Simulation summary

Compound	Symmetry	Case	Method	Remark	Result
IrF* on F-precovered Ir(211), 5.5 F nm⁻²	-	1.09 nm² of surface per periodic cell	rev-vdW-DF2	-	shortest bond from adsorbate Ir to surface Ir 2.56 Å; Ir-F bond length within the adsorbate 1.87 Å
Lu-doped layered hexagonal GaN (16.7% of cation sites, layers held flat)	-	epitaxial constraint: wurtzite-phase (0001), biaxial strain +1%, single quasirandom configuration, Ga₄₀Lu₈N₄₈	DFT (LDA)	the same calculation in HSE06 missed its lab check	calculated band gap (counting any defect levels) 1.73 eV
bare α-Al₂O₃ (0001) substrate	-	C atom (bonded to 2 H, N and C; one of 4 alike) of intact adsorbed Hf(NEtMe)4, adsorbate coverage of 0.73 per nm²	r2SCAN on r2SCAN+rVV10 geometries	-	Bader charge of C (ground state) 0.28 e; Bader charge of C (with the core hole, counting its charge) -0.78 e; adsorbate's gain of Bader electrons with the core hole (which overstates the charge transfer) 0.12; range of the initial-state C 1s shifts over the like atoms (highest less lowest) 0.16 eV
one additional Cl atom incorporated in an amorphous WN matrix	-	in one cell, at the highest saddle of the easiest endless path, with nearby atoms W 2.18, N 2.28, W 2.41, W 2.68 Å away, without zero-point energy	DFT (r2SCAN)	not checked against measurements; a most stable site has a host atom moved to another place, and a lower one may have been missed; for H in metallic glasses such barriers are mostly above the measured ones; a learned potential made the glass	activation energy of diffusion 4.73 eV
gaseous BCl(OEt)⁺	-	singlet, cation of: chloro(ethoxo)boron	ωB97X-D3(BJ)	-	B-Cl distance 1.639 Å; B-O distance 1.222 Å; Cl-B-O angle 179 degrees
wurtzite AlN	P63mc	C on N's site, net spin 2 μB at charge +1 and 1 μB at charge 0	HISS	-	mass-weighted displacement ΔQ between the charge states (+1/0) 1.38 amu^½ Å; largest displacement of an atom between the charge states (+1/0) 0.16 Å
isolated neutral Ru–Bi atom pair	-	positive sign corresponds to δ+ on Bi, lowest electronic state obtained	scalar-relativistic r2SCAN	-	dipole moment (0.4 Å apart) -0.95 D; dipole moment (0.45 Å apart) -3.98 D; dipole moment (0.5 Å apart) -6.03 D; dipole moment (0.6 Å apart) 3.21 D; dipole moment (0.7 Å apart) 3.96 D; dipole moment (0.8 Å apart) 3.07 D
outdiffusion of atomic boron at the aluminum/scandium-terminated Al₃Sc(111) surface	-	1.1 B atoms/nm², from the most stable subsurface site within 2.15 Å of the surface to the most stable surface site	rev-vdW-DF2 + harmonic transition-state theory	not checked against measurements; a host atom moved far off its site	log10 of the rate constant in s⁻¹ (200 °C) 5.7; log10 of the rate constant in s⁻¹ (300 °C) 7.0; log10 of the rate constant in s⁻¹ (400 °C) 7.9
gas-phase dissociative electron attachment e⁻ + GeH2(tBu) → GeH(tBu) + H⁻	-	-	CCSD(T)//ωB97X-D3(BJ)	not checked against measurements	thermochemical threshold energy at 0 K 1.70 eV
monoclinic HfO2	P21/c	Si on Hf's site next to a vacancy of O, charge 0, at a 3-fold site of O, C1 symmetry	PBEsol at r2SCAN's lattice	-	mean distance from Si to 2 O neighbours (for the defect's Si) 1.734 Å
pristine tungsten (100) surface	-	one impact of a neutral 8 eV He atom, incidence: normal, impact parameters: 0.90 Å (first-layer W) and 1.31 Å (W, 1.5 Å deep), slab temperature: 0 K, depth origin: topmost host atom, positive downward	r2SCAN molecular dynamics	one trajectory, not a mean	kinetic energy of the slab (at 0.7 fs) 0.00 eV; kinetic energy of the slab (at 4 fs) 0.00 eV; kinetic energy of the slab (at 7.3 fs) 0.00 eV; kinetic energy of the slab (at 10.8 fs) 0.00 eV; kinetic energy of the slab (at 14.7 fs) 0.09 eV; kinetic energy of the slab (at 15.5 fs) 0.14 eV
rock-salt MgO	-	zinc interstitial	hybrid DFT (HSE06)	a lower state may be missing; a charge may not be stable; the host's gap may be too narrow; this method missed its lab check	transition level above valence band (+2/+1) 5.07 eV; transition level below conduction band (+2/+1) 1.47 eV; transition level above valence band (+1/0) 5.29 eV; transition level below conduction band (+1/0) 1.25 eV
polar orthorhombic (Pca21) HfO2 with Gd on 6.25% of the cation sites, Si on 3.12% of the cation sites and compensating vacancies on 1.56% of the O sites	-	stress-free, one quasi-random Hf29Gd2SiO63 cell, single domain, axis 1 the long one and 3 along the polarization as counted from fluorite	DFT-PBEsol	not checked against measurements	elastic constant C11 337 GPa; elastic constant C22 363 GPa; elastic constant C33 371 GPa; elastic constant C23 125 GPa; elastic constant C13 115 GPa; elastic constant C12 133 GPa
SiCl₂F₂* decomposition to SiCl₂F* + F* on the Si termination of C49-TiSi₂(021) in the a < c < b cell setting	-	-	r2SCAN+rVV10//rev-vdW-DF2	not checked against measurements	reaction energy (each species adsorbed separately) -0.60 eV
the gas-phase dissociative electron attachment e⁻ + NbF2Cl → NbF2⁻ + Cl	-	-	CCSD(T)//ωB97X-D3(BJ)	not checked against measurements	thermochemical threshold energy at 0 K 3.23 eV
aqueous cleavage of the Si-O bond of Si(OH)-O at a corner of the prism Si6O9, on the edge between its two triangles, whose other corners bear H (a cluster model of SiO2) by HF	-	3 additional explicit water molecules, 1 M etchant, associative mechanism	ωB97M-V/SMD//B3LYP-D4	this method missed its lab check	Gibbs energy barrier at 25 °C (largest rise from the reactants or any minimum reached first) 60.2 kJ/mol; log10 of the Eyring rate per bond in s⁻¹ (25 °C, 1 mol/L of etchant) 2.2; log10 of the second-order Eyring rate constant per bond in L mol⁻¹ s⁻¹ (25 °C, dilute limit) 2.2
N_O in amorphous In-Ga oxide (In:Ga = 3:1)	-	in place of an O atom that was bonded to four In atoms at 2.15, 2.16, 2.17 and 2.21 Å	hybrid DFT (HSE06)	a learned potential made the glass; not checked against measurements, and a related check on crystals missed; a single hole may be bound too weakly; one site in one model	transition level below conduction band (0/-1) 1.21 eV; transition level above valence band (0/-1) 1.00 eV
elementary step *Al(CH₃CH(CH₂)CH₃)3I → *Al(CH₃CH(CH₂)CH₃)3 + *I over the Al-terminated Al₃Ta (110) facet	-	-	harmonic transition-state theory on r2SCAN+rVV10//rev-vdW-DF2	the same calculation in rev-vdW-DF2 missed its lab check on barriers; only an estimate, as no saddle converged	log10 of the forward rate constant in s⁻¹ (200 °C) 8.2; log10 of the forward rate constant in s⁻¹ (300 °C) 9.0; log10 of the forward rate constant in s⁻¹ (400 °C) 9.6; log10 of the backward rate constant in s⁻¹ (300 °C, per site at unit coverages) 8.4
Lu1 Re2	P6₃/mmc, No. 194	relaxed using the r2SCAN functional	HSE06 + Boltzmann transport with a constant mean free path	not checked against measurements	transverse orbital magnetoresistance Δρ/ρ (averaged over three axes, with field times mean free path at 100 T nm) 1.6 %; transverse orbital magnetoresistance Δρ/ρ (averaged over three axes, with field times mean free path at 1000 T nm) 44 %; longitudinal orbital magnetoresistance Δρ/ρ (averaged over three axes, with field times mean free path at 100 T nm) 0.58 %; longitudinal orbital magnetoresistance Δρ/ρ (averaged over three axes, with field times mean free path at 1000 T nm) 9.8 %
RuAl	Pm-3m	Zn migration by the vacancy mechanism, on Ru's site, paired with a vacancy of Ru	optB86b-vdW on r2SCAN geometries	not checked against measurements	solute-vacancy binding energy (positive if they attract) 0.24 eV
the (114)[1-10] symmetric tilt grain boundary in C11b MoSi2	-	-	RPBE	not checked against measurements	grain boundary energy 1.763 J/m²
quartz (SiO₂)	P3₂21, No. 154	complex of oxygen-site sulfur and silicon-site arsenic, charge +1, atom: S with 1 As at 2.10 Å and 1 Si at 2.14 Å, part of the defect	r2SCAN ΔSCF	such values missed their lab check, which had only other elements	core-level S 2p binding-energy shift (relative to S on O's site at charge 0) 2.26 eV; initial-state part of the S 2p shift (relative to S on O's site at charge 0) 2.52 eV; final-state (screening) part of the S 2p shift (relative to S on O's site at charge 0) -0.26 eV
3C-SiC	F-43m	Cu on Si's site, in its lowest form at each charge	hybrid DFT (HSE06)	the spin is unsure; not checked against measurements	change in formation energy at a hydrostatic volume change of -1.5% (charge -1, Fermi level at the valence band top) 84 meV; change in formation energy at a hydrostatic volume change of +1.5% (charge -1, Fermi level at the valence band top) -84 meV; change in formation energy at -2% biaxial strain in the (001) plane in the most favourable orientation (charge -1, Fermi level at the valence band top) -102 meV; change in formation energy at +2% biaxial strain in the (001) plane in the most favourable orientation (charge -1, Fermi level at the valence band top) -391 meV; change in formation energy at -1% strain under uniaxial stress along [110] in the most favourable orientation (charge -1, Fermi level at the valence band top) -63 meV
gas-phase insertion Si(CH3)3(N(CH3)2) + SiH2 → CH3N(CH3)Si(CH3)2SiH2CH3	-	-	CCSD(T)//ωB97X-D3(BJ)	the same calculation in ωB97M-V missed its lab check on activation energies	activation enthalpy at 298 K (from separated reactants, singlet path) 30.1 kJ/mol